Calculated properties

crystal & symmetry & functional & remark & alloy formation enthalpy from the P21/c parent compounds HfZrO$_4$ and TiZrO$_4$ [meV/atom] \\
\hline
HfTiZr2O8 & P-1 & PW91 & doubtful: it includes the strain energy of another functional's geometry & 8.591 \\